Calculated properties

formula & symmetry & theory & remark & E$_f$ [eV atom⁻¹] \\
\hline
PbSrNa$_2$I$_6$ & R3 & r²SCAN+SOC & - & -1.50 \\
CuW$_2$Ta$_2$ & C2/m & r2SCAN & - & 0.19 \\
GaTi$_3$B & Pm$\bar{3}$m & r2SCAN & - & -0.48 \\
CsTlCu2Br4 & I222 & HSE06 & doubtful: it relaxed to a cell whose proportions differ from the given one's by over 8% & -1.00 \\
CdLi$_2$SiSe$_2$STe & Cm & r²SCAN+D3(BJ) & doubtful: it includes the strain energy of another functional's geometry & -0.92 \\
Pt$_3$W$_2$ & I4/mmm & r2SCAN & - & -0.24 \\
pyrite-type MgSe$_2$ & - & PBEsol & - & -0.84 \\
gamma′-tetracobalt nitride & - & SevenNet-l3i5 (machine-learned potential) & - & 0.03 \\
Ta2CuAl3 & R-3m & rVV10 & - & -0.37 \\
Ta2Ti3CN4 & P-6m2 & r2SCAN & doubtful & -1.30 \\
Mn$_2$YSiP & I4mm & MACE-MPA-0 (machine-learned potential) & - & -0.84 \\
BiAuO$_2$ & C2/m & HSE06 & - & -0.65 \\
Li2AlGaSe4 & I-4 & PET-OMAD-S (machine-learned potential) & - & -0.97 \\
ordered Mg$_{0.4}$Zn$_{0.6}$S$_{0.8}$Se$_{0.2}$ & I$\bar{4}$m2 & PBEsol & - & -1.01 \\
Pt$_2$LaSrP$_2$ & P$\bar{3}$m1 & HSE06 & doubtful: it includes the strain energy of another functional's geometry & -1.41 \\
ordered CdBeS$_{0.5}$Te$_{1.5}$ & P3m1 & r2SCAN & - & -0.42 \\